{"compound": "BiBr", "space_group": "P6_3/mmc, No. 194", "method": "r²SCAN with spin-orbit coupling", "band gap by r2SCAN with spin-orbit coupling [eV]": 0.76, "topological band gap by r2SCAN [eV]": 0.76}
{"compound": "AlB2", "space_group": "P6/mmm, No. 191", "method": "DFT (PBEsol)", "energy of formation [eV per atom]": -0.07, "observed": "formation enthalpy -16 kcal/mol (298 K)"}